1. InSbSSe2, neutral vacancy on the selenium sublattice (V(Se)) (next to 3 Sb) in a sheet, 35-atom cell: HSE06 calculated max. energy gap near EF 1.222 eV, calculated gap between the highest occupied and lowest unoccupied levels 1.222 eV
2. CaAuAlGe [R3m]: rev-vdW-DF2 calculated Eg 0.00 eV
3. cubic Y2O3 [Ia-3], Ru substituting for Y (site 1 of 2), 1 in 16: HSE06 calculated gap between the highest occupied and lowest unoccupied levels 2.477 eV, total magnetic moment per cell 1 Bohr magnetons, maximum local spin moment 0.886 Bohr magnetons
4. LaCuZnGa2 [I-4m2], (100) face, 6.4 Å film: HSE06 (remark: doubtful: it includes the strain energy of another functional's geometry) specific surface energy 1.32 J/m²
5. FeCo3Pt [P2_1/m], (010) face, 3.6 Å film: PBEsol+SOC vacuum work function 4.78 eV
6. ordered ZnSe0.25Te0.5S0.25 [P1]: r²SCAN calculated Eg 1.43 eV
7. ordered In0.75Ga0.25P0.25As0.75 [P3m1], (11-20) face, 8.4 Å film: PBEsol E_vac − E_CBM 3.94 eV
8. TaZn3 [P4/mmm], aluminum incorporated on the zinc sublattice (Al(Zn)) (next to 4 Ta and 8 Zn), 1 in 24: r²SCAN D(E) averaged from about 0.4 eV below to about 0.4 eV above EF 0.261 states/eV per atom
9. In3GaAl2AsP5 [Cm]: HSE12s (remark: doubtful: it includes the strain energy of another functional's geometry) excess enthalpy over a mechanical mixture of Cm In3GaAl2As6 and Cm In3GaAl2P6 6.638 meV per atom
10. TiCu6Al6 [C2/m], neutral interstitial carbon (C(i)), 26-atom cell, from the pure elements: SOGGA11 (remark: doubtful: it includes the strain energy of another functional's geometry) formation energy 1.67 eV
11. CdGa2SiAs4 [I-42m]: evGW0@r2SCAN calculated Eg 1.37 eV
12. HfTa2Al2 [P4/mbm], (100) surface, 10.7 Å film: PBEsol specific surface energy 2.73 J/m²
13. Mo2IrCo [P4/mmm]: PBEsol Debye temperature from elastic wave velocities 481.6 K
14. Pt7Ni5 [P2/m], neutral vacancy on the platinum sublattice (V(Pt)) (next to 5 Ni and 7 Pt), 24-atom cell, Pt-rich: MACE-MPA-0 (machine-learned potential) formation energy 1.35 eV
15. La3Pd2CuAl3 [P-62m], (10-10) face, 18.8 Å film: SOGGA vacuum work function 2.57 eV
16. BiSb3Se4Te2 [Cm], sheet, 3 layers: r2SCAN+D3(BJ) (remark: doubtful) cleavage energy Ecl 0.31 J/m²
17. Y4CuIn [P2_1/m], (010) face, 3.5 Å film: LDA vacuum work function 2.28 eV
18. Ni2AuIn [P4/mmm], neutral antisite indium on the gold sublattice (In(Au)), 32-atom cell: r2SCAN+rVV10 (remark: doubtful: the average over energy may be far from the value at the Fermi level itself, and can even change the other way) D(E) averaged from about 0.4 eV below to about 0.4 eV above EF 0.422 states/eV per atom
19. Sr2Pt3AgSn4 [P-4m2], neutral vacancy on the tin sublattice (V(Sn)) (site 3 of 3), 30-atom cell: HSE06 D(E) averaged from about 0.4 eV below to about 0.4 eV above EF 0.380 states/eV per atom
20. YZr2N3 [I4/mmm], (001) face, 20.9 Å film: r2SCAN+D3(BJ) D(E) averaged from about 0.2 eV below to about 0.2 eV above EF 0.223 states/eV per atom
21. RbAg2Cl3, (010) film, about 8 Å thick (on the ordered crystal's own axes), with Au for the outermost Ag: r²SCAN ionization energy 5.20 eV
22. UCu2As2 [P-3m1], (11-20) face, 4.0 Å film: PET-OMat-S (machine-learned potential) specific surface energy 0.91 J/m²
23. Cs2NaUCl6 [Fm-3m]: PBEsol Poisson's ratio (Hill) 0.282, vL (polycrystal) 2.910 km s⁻¹, aggregate shear-wave velocity VS 1.604 km s⁻¹, Debye temperature from elastic wave velocities 167.8 K
24. CoPS [Pmn2_1], (110) face, 13.3 Å film: MACE-MPA-0 (machine-learned potential) specific surface energy 0.83 J/m²
25. RbKAlF5 [Pmmm]: HISS+SOC calculated max. energy gap near EF 9.585 eV, calculated gap between the highest occupied and lowest unoccupied levels 9.585 eV
26. Ge2AlTaO6, bismuth incorporated on the germanium sublattice (Bi(Ge)) in a sheet, 1 in 6: LDA+U total magnetic moment per cell 1 Bohr magnetons, maximum local spin moment 0.253 Bohr magnetons
27. Fe2CoSi [I4/mmm]: PBEsol D(E) averaged from about 0.4 eV below to about 0.4 eV above EF 1.175 states/eV per atom, spin polarization around the Fermi energy -42.46 %, isotropic shear modulus μ (Hill approximation) 68.55 GPa, Young's modulus (Voigt–Reuss–Hill average) 188.4 GPa, maximum local spin moment 1.724 Bohr magnetons, excess enthalpy over a mechanical mixture of Fm-3m Fe3Si and Fm-3m Co3Si 68.58 meV per atom
28. SnPtS2Te2 [P3m1], Br substituting for S (site 1 of 2), 1 in 8: HSE06+D3(BJ) D(E) averaged from about 0.4 eV below to about 0.4 eV above EF 0.283 states/eV per atom
29. CoPt4Zn [P4/mmm], (110) face, 3.9 Å film: r²SCAN (remark: doubtful: it includes the strain energy of another functional's geometry) specific surface energy 2.05 J/m²
30. SnSi2Se6 [C2/c]: PBEsol+D3(BJ) calculated Eg 1.18 eV
31. Zn2SnSe4 [P-42m], neutral vacancy on the selenium sublattice (V(Se)), 28-atom cell, from the pure elements: WC (remark: doubtful: it includes the strain energy of another functional's geometry) formation energy 1.78 eV
32. HfZrMoZn [P4mm], (110) surface, 9.5 Å film: HSE12+SOC (remark: doubtful: it includes the strain energy of another functional's geometry) specific surface energy 2.11 J/m²